Simulation summary

Crystal & Space group & expt. & Method & Remark & ΔH_f [eV per atom] \\
\hline
KHSe & R3m & KHSe (R-3m): formation enthalpy -35.9 kcal/mol (298 K) & LDA & - & -0.74 \\
KInSTe & Cc & - & MACE-MPA-0 (machine-learned potential) & - & -0.81 \\
B2 Co3 Ga2 & Cmmm, no. 65 & - & r²SCAN+rVV10 & doubtful: it includes the strain energy of another functional's geometry & -0.13 \\
Be4CdTe5 & I-4m2 & - & TPSS & - & -0.34 \\
O2 Sr1 Ta1 & C2/m, no. 12 & - & vdW-DF-C09 & - & -2.19 \\
Ca2 Hf1 N4 Nb1 & P2/m, no. 10 & - & HSE06 & - & -1.41 \\
In2 Na1 Rb1 Si2 & P4mm, no. 99 & - & GAM & - & 0.25 \\
Ag5 Mg1 Sr1 & I-4m2, no. 119 & - & HSE06 & doubtful: it includes the strain energy of another functional's geometry & -0.19 \\
Ag5 Mg1 & P-62m, no. 189 & - & LDA & - & -0.12 \\
Cu2 S3 Zr1 & C2/m, no. 12 & - & PET-OMAD-S+D3(BJ) (machine-learned potential) & - & -0.98 \\
Ag2Br3Cl & Pm & - & PBEsol+D3(BJ) & doubtful: it includes the strain energy of another functional's geometry & -0.40 \\
Cu3 Hf1 S4 & P-43m, no. 215 & - & HSE06 & - & -0.67 \\
As2 Ga1 In1 & Cm, no. 8 & - & PET-OMat-S (machine-learned potential) & - & -0.27 \\
H4 P3 Ra4 Sb1 & R3m, no. 160 & - & r²SCAN+rVV10 & doubtful: it includes the strain energy of another functional's geometry & -0.76 \\
Ag1 Al1 Hg2 S4 & I-42m, no. 121 & - & vdW-DF3-opt1 & - & -0.53 \\
Cs4Na4PoTe3 & I4mm & - & PBEsol & - & -0.99 \\